Relaxed structures from a DFT study of the etch step CH3Cl(g) → CH3 (near the surface, with no covalent bond to it) + Cl (on 3 Mo) (CH3Cl breaking its C-Cl bond) on monolayer MoS2, with one top S in 16 missing

They can include metastable forms, forms that only their symmetry keeps from distorting, and reference structures, such as a clean host or a free molecule. Many lattices were held, and may come from another functional. Learned potentials proposed many of the starting structures, and made any amorphous part.

A slab (1 C, 1 Cl, 3 H, 16 Mo and 31 S atoms), relaxed in r2SCAN+rVV10 with the first atom held:
52
Lattice="12.6927 0 0 -6.3464 10.9922 0 0 0 20" pbc="T T F"
S 1.587 0.916 6.052
S 6.33 9.176 5.997
S 4.749 0.936 6.103
S 7.913 0.936 6.104
S 11.074 0.917 6.054
S -0.017 3.68 6.08
S 3.168 3.677 6.093
S 6.33 3.678 6.105
S 9.493 3.677 6.094
S -1.606 6.431 6.081
S 1.572 6.431 6.08
S 4.767 6.424 6.054
S 7.894 6.425 6.054
S -3.197 9.2 6.052
S -0.016 9.187 6.092
S 3.164 9.2 6.051
Mo -0.016 1.817 7.609
Mo 3.153 1.839 7.645
Mo 9.509 1.839 7.647
Mo -1.608 4.595 7.637
Mo 1.575 4.594 7.636
Mo 4.75 4.608 7.648
Mo 7.91 4.609 7.648
Mo -3.218 7.363 7.611
Mo -0.016 7.351 7.637
Mo 3.185 7.363 7.61
Mo 6.33 7.403 7.569
Mo -4.825 10.063 7.567
Mo -1.615 10.094 7.645
Mo 1.583 10.094 7.645
Mo 4.793 10.063 7.567
Mo 6.331 1.85 7.663
S 1.526 0.86 9.159
S 4.733 0.926 9.21
S 7.929 0.926 9.211
S 11.137 0.857 9.162
S -0.017 3.658 9.176
S 3.153 3.683 9.2
S 6.33 3.696 9.212
S 9.507 3.684 9.201
S -1.623 6.441 9.176
S 1.591 6.441 9.175
S 4.784 6.509 9.165
S 7.876 6.508 9.164
S -3.276 9.176 9.164
S -0.016 9.173 9.2
S 3.244 9.175 9.162
Cl 6.335 9.153 11.477
H 0.04 0.434 12.117
H -4.689 10.669 12.185
C -5.745 10.543 12.415
H -5.888 10.331 13.471

A slab (1 C, 1 Cl, 3 H, 16 Mo and 31 S atoms), relaxed in r2SCAN+rVV10 with the first atom held:
52
Lattice="12.6927 0 0 -6.3464 10.9922 0 0 0 20" pbc="T T F"
S 1.587 0.916 6.052
S 6.33 9.176 5.997
S 4.748 0.936 6.104
S 7.912 0.937 6.104
S 11.073 0.917 6.053
S -0.018 3.681 6.079
S 3.168 3.677 6.093
S 6.33 3.678 6.105
S 9.493 3.677 6.094
S -1.607 6.431 6.08
S 1.571 6.431 6.079
S 4.767 6.424 6.053
S 7.894 6.425 6.055
S -3.198 9.2 6.053
S -0.018 9.188 6.093
S 3.163 9.2 6.051
Mo -0.017 1.818 7.608
Mo 3.153 1.84 7.645
Mo 9.509 1.839 7.647
Mo -1.608 4.595 7.637
Mo 1.575 4.595 7.635
Mo 4.751 4.609 7.648
Mo 7.91 4.608 7.648
Mo -3.218 7.362 7.611
Mo -0.017 7.351 7.636
Mo 3.184 7.362 7.608
Mo 6.33 7.403 7.569
Mo -4.827 10.063 7.567
Mo -1.616 10.094 7.646
Mo 1.582 10.094 7.645
Mo 4.792 10.063 7.566
Mo 6.331 1.85 7.664
S 1.526 0.861 9.158
S 4.732 0.927 9.211
S 7.929 0.926 9.211
S 11.137 0.857 9.162
S -0.016 3.659 9.175
S 3.153 3.685 9.199
S 6.33 3.696 9.212
S 9.507 3.684 9.201
S -1.622 6.441 9.176
S 1.591 6.441 9.174
S 4.783 6.509 9.164
S 7.876 6.507 9.164
S -3.278 9.176 9.164
S -0.017 9.173 9.199
S 3.244 9.175 9.162
Cl 6.346 9.168 11.463
H 0.074 0.464 12.042
H -4.674 10.672 12.189
C -5.739 10.572 12.383
H -5.924 10.392 13.439

A slab (1 C, 1 Cl, 3 H, 16 Mo and 31 S atoms), relaxed in r2SCAN+rVV10 with the first atom held:
52
Lattice="12.6927 0 0 -6.3464 10.9922 0 0 0 20" pbc="T T F"
S 1.587 0.916 6.052
S 4.755 0.864 6.105
S 7.921 0.853 6.137
S -0.035 3.604 6.116
S 3.164 3.62 6.119
S 6.328 3.609 6.142
S 9.486 3.592 6.147
S -1.619 6.34 6.115
S 1.577 6.352 6.123
S -3.163 9.068 6.054
S -0.002 9.089 6.099
S 11.073 0.799 6.162
S 4.763 6.364 6.172
S 7.864 6.355 6.171
S 3.187 9.106 6.17
S 6.315 9.071 6.197
Mo -4.734 10.068 7.528
Mo -1.599 10.007 7.634
Mo -0.019 1.764 7.656
Mo 3.161 1.784 7.665
Mo 6.327 1.768 7.686
Mo 9.496 1.759 7.706
Mo -1.612 4.521 7.682
Mo 1.563 4.516 7.672
Mo 4.733 4.51 7.702
Mo 7.902 4.512 7.712
Mo -3.2 7.258 7.67
Mo -0.027 7.261 7.667
Mo 3.145 7.257 7.708
Mo 1.551 10.007 7.686
Mo 6.299 7.261 7.78
Mo 4.751 9.98 7.769
S 1.549 0.793 9.138
S 4.738 0.832 9.212
S 7.901 0.844 9.247
S -0.023 3.593 9.22
S 3.138 3.593 9.236
S 9.504 3.599 9.25
S 1.542 6.339 9.237
S -1.612 6.357 9.228
S -3.233 9.12 9.156
S -0.05 9.089 9.222
S 11.087 0.866 9.267
S 6.319 3.587 9.258
S 4.698 6.304 9.278
S 7.938 6.341 9.266
S 3.098 9.089 9.261
Cl 6.068 8.933 9.659
C 1.601 0.944 10.943
H 1.687 1.999 11.202
H 2.47 0.381 11.284
H 0.675 0.512 11.323

A slab (1 C, 1 Cl, 3 H, 16 Mo and 31 S atoms), relaxed in r2SCAN+rVV10 with the first atom held:
52
Lattice="12.6927 0 0 -6.3464 10.9922 0 0 0 20" pbc="T T F"
S 1.587 0.916 6.052
S 6.332 9.166 5.999
S 4.748 0.921 6.109
S 7.913 0.921 6.109
S 11.074 0.905 6.057
S -0.017 3.668 6.085
S 3.166 3.663 6.098
S 6.331 3.662 6.108
S 9.495 3.663 6.101
S -1.605 6.417 6.087
S 1.572 6.417 6.086
S 4.765 6.41 6.058
S 7.897 6.41 6.057
S -3.194 9.184 6.056
S -0.017 9.173 6.1
S 3.163 9.184 6.058
Mo -0.017 1.805 7.613
Mo -1.606 4.582 7.643
Mo 1.575 4.581 7.642
Mo -3.218 7.348 7.616
Mo -0.016 7.337 7.643
Mo 3.185 7.347 7.615
Mo 6.332 7.39 7.57
Mo -4.824 10.056 7.566
Mo 4.796 10.053 7.57
Mo 3.151 1.826 7.65
Mo 6.33 1.834 7.668
Mo 9.51 1.823 7.651
Mo 4.751 4.593 7.65
Mo 7.91 4.593 7.652
Mo -1.616 10.079 7.651
Mo 1.583 10.079 7.652
S 1.523 0.846 9.166
S 11.138 0.845 9.167
S 4.731 0.912 9.215
S 7.929 0.912 9.216
S -0.015 3.644 9.181
S 3.154 3.67 9.204
S 6.33 3.68 9.216
S 9.508 3.669 9.204
S -1.624 6.428 9.182
S 1.591 6.427 9.181
S 4.787 6.492 9.165
S 7.874 6.492 9.168
S -3.281 9.162 9.166
S -0.017 9.159 9.206
S 3.248 9.161 9.166
Cl 6.327 9.137 11.48
H 4.305 8.058 12.057
C 5.286 8.129 12.523
H 5.74 7.145 12.608
H 5.215 8.607 13.497

A slab (1 C, 1 Cl, 3 H, 16 Mo and 31 S atoms), relaxed in r2SCAN+rVV10 with the first atom held:
52
Lattice="12.6927 0 0 -6.3464 10.9922 0 0 0 20" pbc="T T F"
S 1.587 0.916 6.052
S 4.762 0.9 6.074
S 7.931 0.896 6.091
S 11.089 0.871 6.111
S -0.013 3.639 6.087
S 6.343 3.647 6.091
S 9.507 3.64 6.101
S 3.168 3.653 6.076
S -1.599 6.386 6.088
S 1.587 6.395 6.089
S 4.77 6.399 6.104
S 7.901 6.394 6.112
S -3.154 9.128 6.051
S 0.004 9.135 6.075
S 3.181 9.15 6.104
S 6.335 9.136 6.155
Mo -0.008 1.805 7.643
Mo 3.167 1.818 7.623
Mo 6.34 1.811 7.64
Mo -1.592 4.559 7.646
Mo 1.579 4.557 7.638
Mo 4.748 4.554 7.645
Mo -3.185 7.308 7.643
Mo -0.008 7.307 7.638
Mo -4.71 10.086 7.566
Mo -1.586 10.051 7.622
Mo 1.573 10.053 7.645
Mo 9.508 1.808 7.658
Mo 7.921 4.557 7.658
Mo 3.169 7.309 7.655
Mo 6.326 7.286 7.691
Mo 4.727 10.054 7.691
S 1.59 0.883 9.177
S 4.748 0.891 9.18
S 7.914 0.893 9.205
S 11.097 0.912 9.214
S -0.004 3.639 9.196
S 3.159 3.633 9.192
S 6.332 3.634 9.205
S 9.515 3.645 9.206
S -1.594 6.395 9.196
S 1.573 6.387 9.197
S 4.731 6.36 9.215
S 7.939 6.381 9.215
S -0.019 9.138 9.192
S 3.128 9.135 9.215
S -3.184 9.153 9.178
Cl 6.225 9.075 9.418
H 3.76 7.607 11.995
C 4.679 8.162 12.118
H 5.614 7.633 12.24
H 4.646 9.235 12.245

A slab (1 C, 1 Cl, 3 H, 16 Mo and 31 S atoms), relaxed in r2SCAN+rVV10 with the first atom held:
52
Lattice="12.6927 0 0 -6.3464 10.9922 0 0 0 20" pbc="T T F"
S 1.587 0.916 6.052
S 6.329 9.177 5.997
S 4.746 0.936 6.104
S 7.911 0.936 6.103
S 11.073 0.916 6.052
S -0.017 3.681 6.078
S 3.166 3.675 6.093
S 6.329 3.677 6.104
S 9.491 3.678 6.092
S -1.607 6.432 6.079
S 1.571 6.431 6.078
S 4.764 6.423 6.051
S 7.893 6.424 6.053
S -3.197 9.2 6.053
S -0.018 9.189 6.093
S 3.163 9.199 6.053
Mo -0.016 1.818 7.606
Mo 3.151 1.838 7.647
Mo 9.507 1.839 7.645
Mo -1.609 4.595 7.634
Mo 1.575 4.595 7.634
Mo 4.749 4.608 7.646
Mo 7.908 4.609 7.647
Mo -3.218 7.362 7.609
Mo -0.017 7.351 7.636
Mo 3.184 7.361 7.609
Mo 6.328 7.402 7.566
Mo -4.827 10.064 7.568
Mo -1.616 10.094 7.647
Mo 1.582 10.094 7.646
Mo 4.793 10.064 7.567
Mo 6.329 1.849 7.663
S 1.522 0.858 9.163
S 4.731 0.927 9.211
S 7.929 0.927 9.211
S 11.136 0.862 9.158
S -0.017 3.659 9.173
S 3.152 3.684 9.199
S 6.329 3.695 9.211
S 9.507 3.684 9.198
S -1.624 6.441 9.175
S 1.59 6.44 9.174
S 4.783 6.506 9.162
S 7.873 6.51 9.164
S -3.277 9.174 9.163
S -0.017 9.173 9.199
S 3.245 9.174 9.163
Cl 6.335 9.047 11.492
H -0.106 0.339 12.093
H 4.63 10.556 12.12
C 5.679 10.446 12.385
H 5.79 10.252 13.449

A slab (1 C, 1 Cl, 3 H, 16 Mo and 31 S atoms), relaxed in r2SCAN+rVV10 with the first atom held:
52
Lattice="12.6927 0 0 -6.3464 10.9922 0 0 0 20" pbc="T T F"
S 1.587 0.916 6.052
S 11.076 0.917 6.05
S 6.33 9.177 5.997
S 4.748 0.936 6.102
S 7.913 0.936 6.102
S -0.015 3.68 6.078
S 3.167 3.677 6.091
S 6.331 3.679 6.102
S 9.495 3.678 6.091
S -1.604 6.431 6.079
S 1.573 6.431 6.077
S 4.768 6.424 6.052
S 7.894 6.425 6.052
S -3.197 9.2 6.052
S -0.015 9.189 6.091
S 3.165 9.2 6.05
Mo -0.015 1.818 7.608
Mo 3.152 1.839 7.645
Mo 9.51 1.839 7.643
Mo -1.606 4.595 7.635
Mo 1.576 4.595 7.634
Mo 4.751 4.608 7.645
Mo 7.912 4.608 7.644
Mo -3.217 7.361 7.608
Mo -0.014 7.351 7.634
Mo 3.186 7.361 7.607
Mo 6.33 7.402 7.567
Mo -4.826 10.065 7.567
Mo -1.613 10.094 7.645
Mo 1.584 10.094 7.645
Mo 4.793 10.066 7.565
Mo 6.331 1.85 7.66
S 1.526 0.86 9.161
S 4.733 0.927 9.209
S 7.93 0.927 9.207
S 11.136 0.86 9.16
S -0.015 3.659 9.174
S 3.154 3.684 9.198
S 6.331 3.695 9.209
S 9.508 3.683 9.198
S -1.621 6.441 9.173
S 1.593 6.44 9.174
S 4.784 6.506 9.162
S 7.876 6.505 9.162
S -3.275 9.174 9.16
S -0.014 9.173 9.198
S 3.247 9.174 9.162
Cl 6.316 9.215 11.415
H -4.141 9.522 12.116
C -5.093 9.44 12.635
H -5.308 10.348 13.192
H 7.594 8.574 13.293

A slab (1 C, 1 Cl, 3 H, 16 Mo and 31 S atoms), relaxed in r2SCAN+rVV10 with the first atom held:
52
Lattice="12.6927 0 0 -6.3464 10.9922 0 0 0 20" pbc="T T F"
S 1.587 0.916 6.052
S 4.754 0.866 6.102
S 7.92 0.856 6.133
S -0.034 3.605 6.111
S 3.164 3.622 6.114
S 6.328 3.612 6.136
S 9.487 3.595 6.142
S -1.619 6.343 6.111
S 1.576 6.355 6.118
S -3.165 9.073 6.054
S -0.002 9.093 6.096
S 11.074 0.802 6.158
S 4.763 6.367 6.166
S 7.865 6.359 6.167
S 3.186 9.109 6.165
S 6.317 9.076 6.197
Mo -4.733 10.072 7.53
Mo -1.599 10.01 7.632
Mo -0.018 1.766 7.653
Mo 3.16 1.787 7.663
Mo 6.326 1.772 7.681
Mo 9.497 1.762 7.702
Mo -1.61 4.525 7.677
Mo 1.562 4.518 7.667
Mo 4.734 4.513 7.695
Mo 7.902 4.516 7.706
Mo -3.199 7.262 7.667
Mo -0.027 7.264 7.662
Mo 3.146 7.26 7.702
Mo 1.552 10.01 7.682
Mo 6.298 7.262 7.775
Mo 4.75 9.983 7.765
S 1.548 0.799 9.142
S 4.738 0.836 9.21
S 7.901 0.847 9.242
S -0.022 3.596 9.217
S 3.138 3.598 9.23
S 9.505 3.603 9.244
S 1.543 6.342 9.232
S -1.611 6.359 9.224
S -3.23 9.123 9.155
S -0.048 9.093 9.218
S 11.087 0.868 9.263
S 6.32 3.591 9.253
S 4.698 6.307 9.273
S 7.939 6.344 9.262
S 3.098 9.09 9.257
Cl 6.07 8.937 9.652
C 1.597 0.955 10.949
H 1.9 1.97 11.205
H 2.319 0.221 11.308
H 0.593 0.733 11.312
